{"compound": "clean GaAs(001)-β2(2×4)", "system": "reaction H2S(g) → SH* + H* (dissociative adsorption; SH goes to the Ga atom and H to the As atom) at a threefold atom at the trench's edge and the dimer atom that it bears (bare Ga and bare As), 2.55 nm² cell", "method": "RPBE//r²SCAN+rVV10", "remark": "r2SCAN+rVV10 missed its lab check on barriers", "forward reaction barrier from the adsorbed state [eV]": 0.66, "transition state energy with respect to the isolated reactants [eV]": 0.47, "reverse barrier [eV]": 0.90}
{"compound": "the gas-phase reaction AuCl(NMe3) → AuCl + NMe3", "method": "PBE0-D3(BJ)", "Au-N bond length to the leaving ligand in the reactant [Å]": 2.095, "Wiberg-Mayer bond order to the leaving group (total)": 0.35, "relaxed force constant of the breaking bond [N/m]": 185, "q_Bader(leaving ligand) in the reactant [e]": 0.24, "electronic dissociation energy with fragments kept at their geometries in the reactant [kJ/mol]": 211}
{"compound": "isolated system of one neutral germanium atom and one neutral platinum atom", "system": "lowest-energy state found, separate α and β spatial orbitals", "method": "scalar-relativistic r²SCAN", "mean-square total spin ⟨S²⟩ at a distance of 1.4 Å": 0.00, "mean-square total spin ⟨S²⟩ at a distance of 1.5 Å": 0.00, "mean-square total spin ⟨S²⟩ at a distance of 1.6 Å": 0.00, "mean-square total spin ⟨S²⟩ at a distance of 1.8 Å": 0.00, "mean-square total spin ⟨S²⟩ at a distance of 2 Å": 0.00}
{"compound": "single Al atom adsorbed on the fcc Cu(100) surface in each periodic cell", "system": "lateral cell area of 102 Å²", "method": "LAK + Boltzmann transport", "remark": "the same calculation in r2SCAN missed its lab check", "drift-momentum loss fraction 1 − p on electron scattering (specular = 0)": 0.340, "surface-scattering contribution to the resistivity–thickness product per surface, thick-film limit [μΩ cm nm]": 3.88, "diffuse surface scattering cross section per defect [Å²]": 34.1, "resistivity-thickness product increment from surface defects, per unit areal density (1 nm⁻²), referenced to the clean surface [μΩ cm nm]": 3.89}
{"compound": "bare (10-10) face of AlN", "system": "surface Al atom (bonded to 3 N, and to Cl of the adsorbate; 0.1 Å above the adsorbate-free surface's top heavy atom) beside the adsorbed product of the step MoO2Cl2 → MoO2Cl* + Cl*, adsorption density 1.08 nm⁻²", "method": "r²SCAN+rVV10", "remark": "the product may have lower forms", "smallest bond length d(Al–N) [Å]": 1.88, "maximum Al–N bond length [Å]": 1.92, "substrate–adsorbate bond distance d(Al–Cl) [Å]": 2.17}
{"compound": "amorphous Ta2O5 surface with an OH density of 4.7 nm⁻²", "system": "reaction [C6H6N]* + Ru(tmm)(CO)3 → [C6H6N]Ru(tmm)(CO)2* + CO (Ru(tmm)(CO)3 = tricarbonyl(trimethylenemethane)ruthenium) at a full inhibitor layer of aniline (bound by aniline + OH* → C6H6N* + H2O; 3.9 per nm²), less one molecule per cell,, lateral cell area: 1.27 nm²", "method": "r²SCAN+rVV10", "remark": "not checked against measurements; from a constrained structure, not a true saddle; one patch of a glass that a learned potential made; the slab has a lower form", "TS energy relative to separated reactants [eV]": 1.72, "transition-state energy relative to the adsorbed state [eV]": 2.35}
{"compound": "P* adlayer on a tetragonal MoSi2(110) slab (Mo/Si termination)", "system": "simulation cell of 1.25 nm² in the surface plane", "method": "rev-vdW-DF2", "work function at an adsorbate density of 8.0 nm⁻² [eV]": 5.36, "average Bader charge per adsorbate at a coverage of 8.0 nm⁻² [e]": -0.63, "work function at an adsorbate density of 11.2 nm⁻² [eV]": 5.06, "average Bader charge per adsorbate at a coverage of 11.2 nm⁻² [e]": -0.43, "work function at an adsorbate density of 13.6 nm⁻² [eV]": 4.61, "average Bader charge per adsorbate at a coverage of 13.6 nm⁻² [e]": -0.31}
{"compound": "the reaction Ru(CH3NC(CH2)NCH3)* → Ru* + CH3NC(CH2)NCH3* on Ru(10-11)", "method": "RPBE//rev-vdW-DF2", "Ea from the adsorbed reactant [eV]": 0.89}